| formula | system | functional | remark | result |
|---|---|---|---|---|
| gas-phase abstraction Ir(Me-amd)(CO)₂ + CH₃ → Ir(CH₃NC(CH₃)NCH₂)(CO)₂ + CH₄ | Me-amd: N,N'-dimethylacetamidinate | PW6B95-D3(BJ)//ωB97X-D3(BJ) | the same calculation in ωB97M-V missed its lab check on transition metals' reaction enthalpies | ΔrH(298 K) -79.2 kJ/mol |
| the gas-phase protolysis MoH2(EtCp)2 + HCOOH → MoH(EtCp)2(HCOO) + H2 | - | ωB97M-V//ωB97X-D3(BJ) | this method missed its lab check on transition metals' reaction enthalpies | ΔrH(298 K) -25.3 kJ/mol; reaction Gibbs energy ΔrG at 100 °C and 1 bar -1.5 kJ/mol; reaction Gibbs energy ΔrG at 200 °C and 1 bar 4.7 kJ/mol; reaction Gibbs energy ΔrG at 300 °C and 1 bar 10.4 kJ/mol; reaction Gibbs energy ΔrG at 400 °C and 1 bar 16.0 kJ/mol |
| insertion Ta(CH₃)₃Cl₂(g) + GeH₂(g) → Ta(GeH₂CH₃)(CH₃)₂Cl₂(g) | - | ωB97M-V//ωB97X-D3(BJ) | this method missed its lab check on transition metals' reaction enthalpies | ΔrH(298 K) -160.0 kJ/mol; reaction Gibbs energy ΔrG at 100 °C and 1 bar -104.3 kJ/mol; reaction Gibbs energy ΔrG at 200 °C and 1 bar -89.2 kJ/mol; reaction Gibbs energy ΔrG at 300 °C and 1 bar -74.3 kJ/mol; reaction Gibbs energy ΔrG at 400 °C and 1 bar -59.4 kJ/mol |
| gas-phase oxidative addition Rh(EtCp) + CH3OH → RhH(CH3O)(EtCp) | - | PW6B95-D3(BJ)//ωB97X-D3(BJ) | the same calculation in ωB97M-V missed its lab check on transition metals' reaction enthalpies | ΔrH(298 K) -106.7 kJ/mol |
| gas-phase abstraction MoCp2Cl2 + CH3 → MoCp2Cl + CH3Cl | - | PBE0-D3(BJ)//ωB97X-D3(BJ) | the same calculation in ωB97M-V missed its lab check on transition metals' reaction enthalpies | ΔrH(298 K) -67.6 kJ/mol |
| gas-phase oxidative addition CoCp(CO) + HBr → CoHCpBr(CO) | - | PBE0-D3(BJ)//ωB97X-D3(BJ) | the same calculation in ωB97M-V missed its lab check on transition metals' reaction enthalpies; a species has a lower, rearranged form | ΔrH(298 K) -66.6 kJ/mol |
| InH₂Cl + SiH₄ → InH₃ + SiH₃Cl (gas-phase ligand exchange) | - | PBE0-D3(BJ)//ωB97X-D3(BJ) | not checked against measurements | ΔrH(298 K) 38.5 kJ/mol |
| the gas-phase protolysis SiF(CH3)2(N(CH3)2) + HF → SiF2(CH3)(N(CH3)2) + CH4 | - | PBE0-D3(BJ)//ωB97X-D3(BJ) | - | ΔrH(298 K) -148.9 kJ/mol |
| the gas-phase ligand exchange SiH(OCH3)3 + AlH3 → SiH2(OCH3)2 + AlH2(CH3O) | - | PW6B95-D3(BJ)//ωB97X-D3(BJ) | not checked against measurements | ΔrH(298 K) -19.9 kJ/mol |
| RhF₆ + SiCl₄ → RhClF₅ + SiCl₃F (gas-phase ligand exchange) | - | PBE0-D3(BJ)//ωB97X-D3(BJ) | not checked against measurements | ΔrH(298 K) -83.9 kJ/mol |
| the gas-phase protolysis NiCp(NO) + HI → NiI(NO) + CpH | - | PBE0-D3(BJ)//ωB97X-D3(BJ) | the same calculation in ωB97M-V missed its lab check on transition metals' reaction enthalpies; spin-contaminated | ΔrH(298 K) 20.4 kJ/mol |
| the gas-phase oxidative addition WCp2 + H2S → WHCp2(SH) | - | PBE0-D3(BJ)//ωB97X-D3(BJ) | the same calculation in ωB97M-V missed its lab check on transition metals' reaction enthalpies; strong spin-orbit coupling is left out | ΔrH(298 K) -195.8 kJ/mol |